Relaxed structures from a DFT study of Mg on Si's site next to P on C's site in SiC (P63mc)

They can include metastable forms and reference structures, such as a clean host or a free molecule. Learned potentials proposed many of the starting structures, and made any amorphous part.

A periodic cell (C199MgPSi199, net moment 1 μB), relaxed in DD-r2SCAN (15.1% exact exchange):
400
Lattice="15.3472 0 0 -7.6736 13.291 0 0 0 20.0951" pbc="T T T"
Si 0 0 0.001
Si 3.069 0 0
Si 6.139 0 0.001
Si 9.209 0.001 0
Si 12.276 0.001 0
Si -1.536 2.659 0.002
Si 1.535 2.658 0
Si 4.604 2.658 0
Si 7.675 2.659 0.002
Si 10.743 2.659 0.001
Si -3.07 5.316 0.001
Si -0.001 5.317 -0.001
Si 6.139 5.317 -0.001
Si 9.208 5.316 0.001
Si -1.535 7.973 0
Si 1.535 7.974 -0.001
Si 4.604 7.974 -0.001
Si 7.673 7.973 0
Si 10.743 7.972 0.003
Si -6.139 10.633 0.001
Si -3.069 10.633 0.001
Si 0.001 10.632 -0.001
Si 3.069 10.633 -0.001
Si 6.137 10.632 -0.001
C 0 0 1.883
C 3.069 0.001 1.882
C 6.138 0 1.883
C 9.21 0.001 1.881
C 12.276 0.001 1.881
C -1.536 2.66 1.883
C 1.535 2.659 1.883
C 4.603 2.659 1.883
C 7.675 2.66 1.883
C 10.743 2.659 1.884
C -3.07 5.317 1.884
C -0.001 5.318 1.881
C 3.069 5.319 1.878
C 6.14 5.318 1.881
C 9.208 5.317 1.884
C -4.604 7.974 1.884
C -1.535 7.974 1.882
C 1.535 7.975 1.881
C 4.604 7.975 1.881
C 7.673 7.974 1.882
C -6.139 10.634 1.884
C -3.069 10.634 1.884
C 0.002 10.632 1.879
C 3.069 10.633 1.881
C 6.137 10.632 1.879
Si -0.002 1.774 2.509
Si 3.069 1.771 2.513
Si 6.14 1.774 2.509
Si 9.208 1.773 2.512
Si 12.277 1.773 2.512
Si -1.535 4.431 2.512
Si 1.535 4.434 2.506
Si 4.604 4.434 2.506
Si 7.673 4.431 2.512
Si 10.743 4.431 2.513
Si -3.069 7.089 2.512
Si 0.001 7.089 2.51
Si 3.069 7.09 2.509
Si 6.138 7.089 2.51
Si 9.208 7.089 2.512
Si -4.604 9.746 2.509
Si -1.532 9.747 2.506
Si 1.535 9.747 2.51
Si 4.603 9.747 2.51
Si 7.67 9.747 2.506
Si -6.137 12.408 2.513
Si -3.072 12.408 2.513
Si 0.003 12.404 2.506
Si 3.069 12.405 2.51
Si 6.135 12.404 2.506
C -0.002 1.774 4.395
C 3.069 1.773 4.405
C 6.141 1.774 4.395
C 9.208 1.773 4.401
C 12.277 1.773 4.401
C -1.535 4.432 4.401
C 1.535 4.439 4.389
C 4.604 4.439 4.389
C 7.673 4.432 4.401
C 10.743 4.432 4.402
C -3.069 7.09 4.401
C 0.001 7.091 4.398
C 3.069 7.092 4.398
C 6.138 7.091 4.398
C 9.208 7.09 4.401
C -4.604 9.747 4.397
C -1.529 9.746 4.393
C 1.536 9.747 4.399
C 4.602 9.747 4.399
C 7.668 9.746 4.393
C -6.137 12.409 4.405
C -3.072 12.409 4.405
C 0.006 12.402 4.389
C 3.069 12.404 4.397
C 6.132 12.402 4.389
Si 3.069 0.005 5.045
Si 9.21 0 5.019
Si 12.275 0 5.019
Si -1.535 2.659 5.023
Si 1.532 2.67 5.009
Si 4.606 2.67 5.009
Si 7.673 2.659 5.023
Si 10.743 2.659 5.023
Si -3.069 5.317 5.022
Si 0 5.32 5.019
Si 3.069 5.321 5.018
Si 6.138 5.32 5.019
Si 9.208 5.317 5.022
Si -4.604 7.976 5.02
Si -1.532 7.975 5.018
Si 1.535 7.976 5.021
Si 4.603 7.976 5.021
Si 7.671 7.975 5.018
Si -3.062 10.631 5.004
Si 0.004 10.634 5.018
Si 3.069 10.634 5.02
Si 6.135 10.634 5.018
Si 9.2 10.631 5.004
Si -1.524 13.289 5.008
Si 7.662 13.289 5.008
C 9.214 -0.001 6.901
C 12.271 -0.001 6.901
C -1.536 2.66 6.907
C 1.529 2.686 6.875
C 4.609 2.686 6.875
C 7.674 2.66 6.907
C 10.743 2.66 6.906
C -3.07 5.319 6.906
C -0.002 5.325 6.901
C 3.069 5.323 6.902
C 6.14 5.325 6.901
C 9.208 5.319 6.906
C -4.604 7.977 6.907
C -1.531 7.975 6.902
C 1.535 7.977 6.905
C 4.603 7.977 6.905
C 7.67 7.975 6.902
C -3.052 10.622 6.883
C 0.004 10.632 6.903
C 3.069 10.633 6.904
C 6.135 10.632 6.903
C 9.19 10.622 6.883
C -1.508 13.283 6.875
C 7.646 13.283 6.875
C 3.069 0.012 6.965
Si 1.452 0.934 7.516
Si 4.686 0.934 7.516
Si 7.686 0.886 7.537
Si 10.743 0.887 7.533
Si 13.799 0.886 7.537
Si 3.069 3.547 7.524
Si 9.209 3.546 7.535
Si 12.277 3.546 7.535
Si -0.004 3.557 7.536
Si 6.143 3.557 7.536
Si -1.534 6.205 7.532
Si 1.535 6.205 7.533
Si 4.604 6.205 7.533
Si 7.673 6.205 7.531
Si 10.743 6.203 7.534
Si -3.063 8.854 7.529
Si 0.003 8.862 7.533
Si 3.069 8.862 7.534
Si 6.136 8.862 7.533
Si 9.201 8.854 7.529
Si -4.604 11.467 7.467
Si -1.528 11.524 7.525
Si 1.538 11.521 7.533
Si 4.601 11.521 7.533
Si 7.666 11.524 7.525
C 1.304 1.011 9.323
C 4.834 1.011 9.323
C -4.604 11.209 9.332
C 7.725 0.885 9.427
C 10.743 0.89 9.422
C 13.76 0.885 9.427
C 3.069 3.544 9.417
C -0.024 3.589 9.424
C 6.162 3.589 9.424
C 9.213 3.551 9.425
C 12.273 3.551 9.425
C -1.54 6.21 9.421
C 1.534 6.208 9.424
C 4.604 6.208 9.424
C 7.679 6.21 9.421
C 10.743 6.204 9.425
C -3.055 8.836 9.423
C 9.193 8.836 9.423
C 0.004 8.862 9.425
C 3.069 8.862 9.425
C 6.134 8.862 9.425
C -1.527 11.524 9.422
C 1.54 11.519 9.425
C 4.598 11.519 9.425
C 7.665 11.524 9.422
Mg 3.069 0.036 9.472
Si 6.171 0.028 10.026
Si 9.228 0.003 10.046
Si 12.258 0.003 10.046
Si 15.314 0.028 10.026
Si 1.504 2.671 10.02
Si 4.634 2.671 10.02
Si 7.678 2.662 10.039
Si 10.743 2.661 10.043
Si 13.807 2.662 10.039
Si -3.07 5.318 10.044
Si -0.008 5.334 10.045
Si 3.069 5.313 10.04
Si 6.146 5.334 10.045
Si 9.209 5.318 10.044
Si -1.521 7.966 10.048
Si 1.538 7.975 10.046
Si 4.6 7.975 10.046
Si 7.659 7.965 10.048
Si 10.743 7.97 10.047
Si 0.009 10.635 10.046
Si 3.069 10.631 10.046
Si 6.13 10.635 10.046
Si -3.021 10.599 10.063
Si 9.159 10.599 10.063
P -4.604 13.252 11.803
C 6.196 0 11.932
C 9.228 0 11.933
C 12.258 0 11.933
C 15.289 0 11.932
C 1.506 2.699 11.926
C 4.632 2.699 11.925
C 7.677 2.66 11.93
C 10.743 2.66 11.93
C 13.808 2.66 11.93
C -0.009 5.33 11.931
C 3.069 5.321 11.93
C 6.147 5.33 11.931
C 9.209 5.316 11.93
C 12.276 5.316 11.93
C -1.525 7.958 11.933
C 1.536 7.974 11.932
C 4.603 7.974 11.932
C 7.663 7.958 11.933
C 10.743 7.971 11.933
C -3.036 10.58 11.945
C 0.008 10.628 11.935
C 3.069 10.632 11.933
C 6.13 10.628 11.935
C 9.174 10.58 11.945
Si -0.008 1.775 12.564
Si 6.146 1.775 12.564
Si 9.212 1.773 12.558
Si 12.274 1.773 12.558
Si 3.069 1.957 12.599
Si -1.537 4.431 12.558
Si 7.675 4.431 12.558
Si 10.743 4.43 12.558
Si 1.518 4.456 12.557
Si 4.62 4.456 12.557
Si -3.067 7.083 12.56
Si 0.004 7.086 12.564
Si 3.069 7.09 12.559
Si 6.135 7.086 12.564
Si 9.206 7.083 12.56
Si -4.604 9.735 12.573
Si -1.508 9.71 12.57
Si 1.541 9.743 12.561
Si 4.598 9.743 12.561
Si 7.646 9.71 12.57
Si -6.319 12.305 12.63
Si -2.889 12.305 12.63
Si 0.038 12.406 12.561
Si 3.069 12.403 12.565
Si 6.1 12.406 12.561
C 10.743 4.43 14.449
C -0.001 1.77 14.457
C 3.069 1.795 14.469
C 6.139 1.77 14.457
C 9.209 1.771 14.451
C 12.277 1.771 14.451
C -1.535 4.43 14.45
C 1.532 4.435 14.451
C 4.607 4.435 14.451
C 7.674 4.43 14.45
C -3.069 7.088 14.452
C 0.001 7.087 14.454
C 3.069 7.088 14.45
C 6.137 7.087 14.454
C 9.207 7.088 14.452
C -4.604 9.747 14.462
C -1.527 9.737 14.459
C 1.537 9.744 14.452
C 4.601 9.744 14.452
C 7.665 9.737 14.459
C -6.171 12.386 14.49
C -3.038 12.386 14.49
C 0.01 12.402 14.455
C 3.069 12.402 14.455
C 6.129 12.402 14.455
Si 6.158 0.001 15.093
Si 9.213 0 15.076
Si 12.273 0 15.076
Si 15.328 0.001 15.093
Si 1.526 2.667 15.084
Si 4.613 2.667 15.084
Si 7.676 2.658 15.073
Si 10.743 2.658 15.071
Si 13.81 2.658 15.073
Si -0.002 5.317 15.074
Si 3.069 5.318 15.072
Si 6.14 5.317 15.074
Si 9.208 5.314 15.071
Si 12.277 5.314 15.072
Si -1.532 7.968 15.078
Si 1.536 7.973 15.073
Si 4.602 7.973 15.073
Si 7.67 7.968 15.078
Si 10.743 7.97 15.076
Si -3.061 10.615 15.095
Si 0.006 10.63 15.076
Si 3.069 10.631 15.074
Si 6.132 10.63 15.077
Si 9.199 10.615 15.095
Si -4.604 13.287 15.052
C -4.604 13.289 16.944
C 6.145 0.001 16.968
C 9.209 0.001 16.959
C 12.276 0.001 16.959
C 15.34 0.001 16.969
C 1.532 2.66 16.963
C 4.607 2.66 16.963
C 7.675 2.658 16.958
C 10.743 2.658 16.956
C 13.811 2.658 16.958
C -3.07 5.315 16.956
C -0.001 5.315 16.957
C 3.069 5.316 16.956
C 6.14 5.315 16.957
C 9.208 5.315 16.956
C -1.535 7.972 16.96
C 1.535 7.974 16.956
C 4.603 7.974 16.956
C 7.673 7.972 16.96
C 10.743 7.972 16.959
C -3.068 10.625 16.969
C 0.001 10.632 16.959
C 3.069 10.632 16.957
C 6.137 10.632 16.959
C 9.206 10.625 16.969
Si 1.534 0.885 17.584
Si 4.604 0.885 17.584
Si 7.678 0.888 17.591
Si 10.743 0.887 17.586
Si 13.808 0.888 17.592
Si -0.003 3.545 17.589
Si 3.069 3.545 17.587
Si 6.141 3.545 17.589
Si 9.209 3.544 17.585
Si 12.276 3.544 17.585
Si -1.536 6.2 17.586
Si 1.534 6.202 17.584
Si 4.604 6.202 17.584
Si 7.674 6.2 17.586
Si 10.743 6.2 17.586
Si -3.07 8.855 17.592
Si 0.001 8.859 17.586
Si 3.069 8.86 17.585
Si 6.138 8.859 17.586
Si 9.208 8.855 17.592
Si -4.604 11.518 17.586
Si -1.532 11.517 17.591
Si 1.536 11.519 17.586
Si 4.603 11.519 17.586
Si 7.67 11.517 17.591
C 1.535 0.885 19.473
C 4.603 0.885 19.473
C 7.675 0.887 19.478
C 10.743 0.888 19.474
C 13.811 0.887 19.478
C -0.001 3.544 19.476
C 3.069 3.545 19.474
C 6.14 3.544 19.476
C 9.209 3.545 19.474
C 12.277 3.545 19.474
C -1.536 6.201 19.474
C 1.534 6.202 19.473
C 4.605 6.202 19.473
C 7.674 6.201 19.474
C 10.743 6.201 19.475
C -3.07 8.859 19.479
C 0 8.86 19.474
C 3.069 8.86 19.473
C 6.139 8.86 19.474
C 9.208 8.859 19.479
C -4.604 11.52 19.474
C -1.534 11.518 19.477
C 1.535 11.519 19.474
C 4.603 11.519 19.474
C 7.672 11.518 19.477
Si 3.069 5.318 20.092

A periodic cell (C199MgPSi199, charge -1), relaxed in DD-r2SCAN (15.1% exact exchange):
400
Lattice="15.3472 0 0 -7.6736 13.291 0 0 0 20.0951" pbc="T T T"
Si 0 0 -0.001
Si 3.068 0 -0.001
Si 6.139 0 0.001
Si 9.208 0 0.001
Si 12.279 0 -0.001
Si -1.534 2.659 0
Si 1.533 2.659 0
Si 4.604 2.659 0.001
Si 7.673 2.658 0.001
Si 10.743 2.659 0.001
Si -3.068 5.318 0.003
Si 0 5.317 0.001
Si 3.067 5.318 0.003
Si 6.139 5.316 0.001
Si 9.208 5.316 0.001
Si -4.603 7.975 0
Si -1.534 7.975 0.001
Si 1.534 7.975 0.001
Si 4.603 7.975 0
Si 7.673 7.976 -0.001
Si -6.139 10.633 -0.001
Si -3.07 10.632 0
Si 0 10.631 0.003
Si 3.069 10.632 0
Si 6.138 10.633 -0.001
C 0 0 1.881
C 3.067 -0.001 1.878
C 6.138 0.001 1.882
C 9.208 0.001 1.882
C 12.279 -0.001 1.878
C -1.534 2.659 1.881
C 1.533 2.659 1.881
C 4.604 2.658 1.882
C 7.673 2.658 1.881
C 10.743 2.658 1.882
C -3.068 5.317 1.883
C 0 5.317 1.884
C 3.068 5.317 1.883
C 6.139 5.317 1.882
C 9.208 5.317 1.882
C -4.603 7.976 1.881
C -1.535 7.975 1.884
C 1.534 7.975 1.884
C 4.603 7.976 1.881
C 7.673 7.977 1.878
C -6.139 10.633 1.881
C -3.07 10.632 1.881
C 0 10.631 1.883
C 3.069 10.632 1.881
C 6.139 10.633 1.881
Si 0 1.772 2.511
Si 3.067 1.771 2.508
Si 6.141 1.774 2.516
Si 9.206 1.774 2.516
Si 12.28 1.771 2.508
Si -1.535 4.43 2.514
Si 1.534 4.43 2.514
Si 4.603 4.431 2.512
Si 7.673 4.428 2.516
Si 10.744 4.431 2.512
Si -3.07 7.089 2.514
Si 0 7.089 2.514
Si 3.069 7.089 2.514
Si 6.139 7.091 2.508
Si 9.208 7.091 2.508
Si -4.605 9.747 2.511
Si -1.535 9.747 2.514
Si 1.535 9.747 2.514
Si 4.604 9.747 2.511
Si 7.673 9.748 2.511
Si -6.14 12.405 2.511
Si -3.072 12.404 2.508
Si 0 12.404 2.512
Si 3.072 12.404 2.508
Si 6.139 12.405 2.511
C 0 1.771 4.398
C 3.063 1.769 4.39
C 6.141 1.773 4.402
C 9.206 1.773 4.402
C 12.283 1.769 4.39
C -1.535 4.43 4.401
C 1.534 4.43 4.401
C 4.603 4.431 4.395
C 7.673 4.428 4.403
C 10.744 4.431 4.395
C -3.07 7.089 4.401
C 0 7.089 4.402
C 3.069 7.089 4.401
C 6.139 7.096 4.39
C 9.208 7.096 4.39
C -4.606 9.748 4.398
C -1.535 9.747 4.401
C 1.535 9.747 4.401
C 4.605 9.748 4.398
C 7.673 9.749 4.398
C -6.141 12.404 4.398
C -3.076 12.402 4.39
C 0 12.404 4.395
C 3.075 12.402 4.39
C 6.14 12.404 4.398
Si 0 0 5.022
Si 3.067 -0.001 5.02
Si 12.28 -0.001 5.02
Si -1.534 2.656 5.021
Si 1.534 2.656 5.021
Si 4.597 2.654 5.012
Si 10.75 2.654 5.012
Si 0 5.316 5.025
Si 3.071 5.316 5.026
Si 6.139 5.325 5.012
Si 9.208 5.325 5.012
Si 12.276 5.316 5.026
Si -4.606 7.977 5.021
Si -1.536 7.975 5.025
Si 1.535 7.975 5.025
Si 4.605 7.977 5.021
Si 7.673 7.977 5.02
Si -6.14 10.633 5.022
Si -3.072 10.634 5.021
Si 0 10.635 5.026
Si 3.071 10.634 5.021
Si 6.139 10.633 5.022
Si -1.543 13.287 5.012
Si 1.542 13.287 5.012
Si 7.673 2.658 5.056
C 0 -0.001 6.904
C 4.581 2.649 6.876
C 10.766 2.649 6.876
C -1.53 2.656 6.901
C 1.53 2.656 6.901
C -3.07 5.317 6.908
C 0 5.316 6.906
C 3.069 5.317 6.908
C 6.135 5.341 6.876
C 9.211 5.341 6.876
C -4.604 7.98 6.901
C -1.535 7.975 6.906
C 1.535 7.975 6.906
C 4.603 7.98 6.901
C 7.673 7.98 6.902
C -6.14 10.634 6.904
C -3.074 10.63 6.901
C 0 10.633 6.908
C 3.073 10.63 6.901
C 6.14 10.634 6.904
C -4.609 13.289 6.902
C -1.554 13.276 6.876
C 1.554 13.276 6.876
C 4.608 13.289 6.902
C 7.673 2.658 6.953
Si 7.673 0.813 7.521
Si 1.534 0.886 7.534
Si 4.605 0.887 7.526
Si 10.742 0.887 7.526
Si 13.813 0.886 7.534
Si 0 3.542 7.534
Si 3.063 3.541 7.539
Si 12.284 3.541 7.539
Si 6.075 3.581 7.521
Si 9.272 3.581 7.521
Si -1.536 6.202 7.537
Si 1.535 6.202 7.537
Si 4.604 6.21 7.539
Si 7.673 6.202 7.526
Si 10.743 6.21 7.539
Si -3.072 8.862 7.534
Si 0 8.862 7.537
Si 3.071 8.862 7.534
Si 6.139 8.862 7.534
Si 9.208 8.862 7.534
Si -4.605 11.519 7.534
Si -1.542 11.515 7.539
Si 1.541 11.515 7.539
Si 4.605 11.519 7.534
Si 7.673 11.519 7.534
C 7.673 0.629 9.325
C 5.916 3.673 9.325
C 9.431 3.673 9.325
C 1.531 0.884 9.425
C 4.603 0.886 9.419
C 10.744 0.886 9.419
C 13.816 0.884 9.425
C 0 3.545 9.422
C 3.021 3.54 9.427
C 12.325 3.54 9.427
C -1.531 6.205 9.425
C 1.531 6.205 9.425
C 4.584 6.246 9.427
C 7.673 6.204 9.419
C 10.763 6.246 9.427
C -3.069 8.861 9.422
C 0 8.857 9.425
C 3.069 8.861 9.422
C 6.139 8.865 9.425
C 9.208 8.865 9.425
C -4.609 11.517 9.425
C -1.563 11.48 9.427
C 1.562 11.48 9.427
C 4.608 11.517 9.425
C 7.673 11.519 9.425
Mg 7.673 2.658 9.515
Si 3.073 0.002 10.04
Si 12.274 0.002 10.04
Si -1.519 2.658 10.044
Si 1.518 2.658 10.044
Si 4.584 2.679 10.02
Si 10.763 2.679 10.02
Si -3.069 5.317 10.038
Si 0 5.316 10.042
Si 3.068 5.317 10.038
Si 6.111 5.324 10.02
Si 9.236 5.324 10.02
Si -4.596 7.989 10.044
Si -1.535 7.975 10.042
Si 1.535 7.975 10.042
Si 4.596 7.989 10.044
Si 7.673 7.971 10.04
Si -6.141 10.634 10.044
Si -3.078 10.619 10.044
Si 0 10.632 10.038
Si 3.077 10.619 10.044
Si 6.14 10.634 10.044
Si -7.674 13.289 10.044
Si -1.527 13.264 10.02
Si 1.526 13.264 10.02
P 7.673 2.658 11.832
C 0 -0.001 11.932
C -1.516 2.658 11.932
C 1.516 2.658 11.932
C 4.548 2.659 11.931
C 10.798 2.659 11.931
C -3.067 5.318 11.931
C 0 5.318 11.93
C 3.066 5.318 11.931
C 6.11 5.364 11.931
C 9.236 5.364 11.931
C -4.595 7.991 11.932
C -1.534 7.974 11.93
C 1.533 7.974 11.93
C 4.595 7.991 11.932
C 7.673 7.982 11.932
C -6.14 10.634 11.932
C -3.079 10.617 11.932
C 0 10.63 11.931
C 3.079 10.617 11.932
C 6.139 10.634 11.932
C -1.562 13.243 11.931
C 1.562 13.243 11.931
C -4.611 13.288 11.932
C 4.61 13.288 11.932
Si 5.967 1.674 12.621
Si 9.379 1.674 12.621
Si 0 1.771 12.562
Si 3.035 1.774 12.556
Si 12.312 1.774 12.556
Si -1.533 4.431 12.556
Si 1.532 4.431 12.556
Si 4.6 4.433 12.562
Si 10.747 4.433 12.562
Si 7.673 4.628 12.621
Si -3.068 7.091 12.556
Si 0 7.089 12.555
Si 3.068 7.09 12.556
Si 6.12 7.118 12.556
Si 9.226 7.118 12.556
Si -4.606 9.748 12.562
Si -1.536 9.745 12.556
Si 1.535 9.745 12.556
Si 4.605 9.748 12.562
Si 7.673 9.75 12.557
Si -6.142 12.403 12.557
Si -3.085 12.375 12.556
Si 0 12.401 12.562
Si 3.085 12.375 12.556
Si 6.142 12.403 12.557
C 0 7.089 14.449
C 0 1.771 14.454
C 3.06 1.771 14.453
C 6.107 1.754 14.489
C 9.24 1.754 14.489
C 12.287 1.771 14.453
C -1.534 4.43 14.451
C 1.534 4.43 14.451
C 4.605 4.43 14.459
C 10.742 4.43 14.459
C 7.673 4.467 14.489
C -3.07 7.089 14.451
C 3.069 7.089 14.451
C 6.135 7.098 14.453
C 9.212 7.098 14.453
C -4.606 9.748 14.454
C -1.535 9.747 14.451
C 1.535 9.747 14.451
C 4.605 9.748 14.454
C 7.673 9.749 14.451
C -6.141 12.404 14.451
C -3.076 12.398 14.453
C 0 12.406 14.459
C 3.075 12.398 14.453
C 6.141 12.404 14.451
Si 7.673 2.658 15.048
Si 0 -0.001 15.071
Si -1.531 2.659 15.073
Si 1.531 2.659 15.073
Si 4.587 2.659 15.09
Si 10.76 2.66 15.09
Si -3.068 5.317 15.071
Si 0 5.317 15.069
Si 3.068 5.317 15.071
Si 6.129 5.331 15.09
Si 9.217 5.331 15.09
Si -4.602 7.978 15.073
Si -1.534 7.975 15.069
Si 1.534 7.975 15.069
Si 4.602 7.978 15.073
Si 7.673 7.979 15.071
Si -6.14 10.633 15.071
Si -3.071 10.629 15.073
Si 0 10.631 15.071
Si 3.071 10.63 15.073
Si 6.139 10.633 15.071
Si -4.608 13.289 15.071
Si -1.543 13.276 15.09
Si 1.542 13.276 15.09
Si 4.607 13.289 15.071
C 7.673 2.658 16.944
C 0 0 16.956
C 3.068 0 16.957
C 12.278 0 16.957
C -1.534 2.66 16.958
C 1.533 2.66 16.958
C 4.597 2.66 16.968
C 10.749 2.66 16.968
C -3.068 5.318 16.958
C 0 5.317 16.955
C 3.067 5.318 16.958
C 6.134 5.321 16.968
C 9.213 5.321 16.968
C -4.603 7.975 16.958
C -1.534 7.975 16.955
C 1.534 7.975 16.955
C 4.602 7.975 16.958
C 7.673 7.976 16.957
C -6.139 10.633 16.956
C -3.069 10.631 16.958
C 0 10.631 16.958
C 3.069 10.631 16.958
C 6.139 10.633 16.956
C -1.536 13.285 16.968
C 1.536 13.285 16.968
Si 1.534 0.887 17.584
Si 4.602 0.885 17.589
Si 7.673 0.886 17.584
Si 10.745 0.885 17.589
Si 13.813 0.887 17.584
Si 0 3.546 17.585
Si 3.065 3.547 17.59
Si 6.139 3.545 17.584
Si 9.208 3.545 17.584
Si 12.281 3.547 17.59
Si -1.534 6.203 17.584
Si 1.533 6.203 17.584
Si 4.6 6.205 17.59
Si 7.673 6.205 17.589
Si 10.747 6.205 17.59
Si -3.068 8.86 17.585
Si 0 8.86 17.584
Si 3.068 8.86 17.585
Si 6.138 8.861 17.584
Si 9.209 8.861 17.584
Si -4.604 11.518 17.584
Si -1.535 11.515 17.59
Si 1.534 11.515 17.59
Si 4.604 11.518 17.584
Si 7.673 11.519 17.584
C 1.534 0.887 19.473
C 4.603 0.886 19.476
C 7.673 0.887 19.473
C 10.744 0.886 19.476
C 13.813 0.887 19.473
C 0 3.546 19.474
C 3.068 3.546 19.478
C 6.139 3.544 19.473
C 9.207 3.544 19.473
C 12.279 3.546 19.478
C -1.534 6.203 19.474
C 1.534 6.203 19.474
C 4.602 6.203 19.478
C 7.673 6.204 19.476
C 10.745 6.203 19.478
C -3.068 8.86 19.474
C 0 8.86 19.474
C 3.068 8.86 19.474
C 6.138 8.861 19.473
C 9.209 8.861 19.473
C -4.604 11.518 19.473
C -1.534 11.517 19.478
C 1.534 11.517 19.478
C 4.604 11.518 19.473
C 7.673 11.519 19.473
